| Crystal | Space group | Functional | ΔE<sub>f</sub> [eV per atom] |
|---|---|---|---|
| SnNb2O6 | C2/c | r2SCAN meta-GGA | -2.6 |
| HfVIr | Cmcm, no. 63 | r2SCAN meta-GGA | -0.8 |
| Na<sub>3</sub>BP<sub>2</sub> | P2<sub>1</sub>/c, no. 14 | r2SCAN meta-GGA | -0.5 |
| KMg<sub>2</sub>FeAlSi<sub>3</sub>O<sub>12</sub> | P1, no. 1 | r2SCAN meta-GGA | -2.8 |
| TaMn3Pd12 | I4/mmm | r2SCAN meta-GGA | -0.4 |
| KSn<sub>2</sub>Se<sub>3</sub> | P-3m1, no. 164 | r2SCAN+rVV10 | -0.7 |
| Cu<sub>9</sub>S<sub>5</sub> | R-3m, no. 166 | r2SCAN+rVV10 | -0.2 |
| NaAg<sub>2</sub>AsSe<sub>4</sub> | I-42m, no. 121 | r2SCAN+rVV10 | -0.3 |